Simulation summary

We ran GGA-PBEsol on zinc substituting for gallium (5-fold site) in Sr-Pt-Cu-Ga compound SrPtCuGa₂ (#129) (doped with 12.5% zinc) and found that its average DOS within approximately ±0.4 eV of the Fermi level is 0.474 states/eV per atom.

We ran BEEF-vdW on Sn substituting for Si (site 5 of 8) in GeSi4C2 (Cm) (1 in 24) and found that its average DOS within approximately ±0.4 eV of the Fermi level is 0.201 states/eV per atom.

When Hf substituting for Ti in TiNiAl5 (R3m) (1 in 4) is calculated with GGA-PBEsol, the average DOS within approximately ±0.4 eV of the Fermi level is 0.525 states/eV per atom.

We ran GGA-PBEsol on lead substituting for bismuth in Hf-Zr-Bi compound HfZrBi (#62) (1 in every 8 substituted) and found that its average DOS within approximately ±0.4 eV of the Fermi level is 0.829 states/eV per atom.

We ran HSE06 hybrid DFT on the Ca-Pt-In-Al compound Ca₂Pt₃InAl₄ (#115) and found that its average DOS within approximately ±0.4 eV of the Fermi level is 0.392 states/eV per atom.

We ran r2SCAN meta-GGA on indium substituting for palladium in palladium nickel germanide PdNiGe (#129) (doped with 25% indium) and found that its average DOS within approximately ±0.4 eV of the Fermi level is 0.464 states/eV per atom.

When neutral copper on the indium site in Pd-Cu-In compound Pd₉CuIn₂ (#123) (24 atoms per supercell) is calculated with optB86b-vdW, the average DOS within approximately ±0.4 eV of the Fermi level is 0.910 states/eV per atom.

We ran HSE06 hybrid DFT on the Sr-Au-Zn-Ga compound SrAu₂ZnGa (#119) and found that its average DOS within approximately ±0.4 eV of the Fermi level is 0.408 states/eV per atom.

We ran r2SCAN meta-GGA on MAX-phase Nb₂GaC and found that its average DOS within approximately ±0.4 eV of the Fermi level is 0.377 states/eV per atom.

We ran r2SCAN meta-GGA on manganese substituting for vanadium in V-Co compound VCo₇ (#225) (1 in every 4 substituted) (remark: doubtful) and found that its average DOS within approximately ±0.4 eV of the Fermi level is 0.719 states/eV per atom, its spin polarization around the Fermi energy is -56.02 %, its cell spin magnetic moment is 46.1 μ_B and its maximum local spin moment is 3.589 μ_B.

We ran GGA-PBEsol on selenium substituting for phosphorus in calcium ruthenium iron phosphide CaRuFeP₂ (#119) (1 in every 10 substituted) and found that its average DOS within approximately ±0.4 eV of the Fermi level is 0.440 states/eV per atom.

When a neutral rhodium vacancy defect (site 3 of 3) in Mo-Ir-Rh compound Mo₂IrRh₅ (#38) (32 atoms per supercell) is calculated with r2SCAN meta-GGA, the average DOS within approximately ±0.4 eV of the Fermi level is 0.751 states/eV per atom.

When a neutral platinum vacancy defect (site 3 of 4) in Nb-Pt-Zn compound NbPt₉Zn₂ (#123) (24 atoms per supercell) is calculated with GGA-PBEsol, the average DOS within approximately ±0.4 eV of the Fermi level is 0.651 states/eV per atom.

We ran GGA-PBEsol on neutral cobalt on the nickel site in Co-Pt-Ni compound Co₂PtNi (#123) (32 atoms per supercell) and found that its average DOS within approximately ±0.4 eV of the Fermi level is 1.168 states/eV per atom, its spin polarization around the Fermi energy is -57.18 %, its cell spin magnetic moment is 37.97 μ_B and its maximum local spin moment is 1.772 μ_B.

We ran GGA-PBEsol on a neutral iodine vacancy defect (site 1 of 3) in copper iodide CuI₃ (#2) (32 atoms per supercell) and found that its average DOS within approximately ±0.4 eV of the Fermi level is 0.561 states/eV per atom.

We ran r2SCAN+SOC on manganese substituting for iridium (site 2 of 2) in Ru-Ir compound Ru₃Ir₂ (#187) (doped with 25% manganese) and found that its average DOS within approximately ±0.4 eV of the Fermi level is 0.882 states/eV per atom.